When a 2D sheet of HfSnSe2S2 is calculated with RPBE, the energy of mixing from HfSnSe4 and HfSnS4 as such sheets is 3.784 meV/atom.